First-principles data

With PW91, we obtain for BaSrZrMnO6 (space group Pmmm) (remark: not the ground state; doubtful: it includes the strain energy of another functional's geometry) an energy of mixing from Sr2ZrMnO6 and Ba2ZrMnO6 in the P4/mmm structure of 3.098 meV/atom.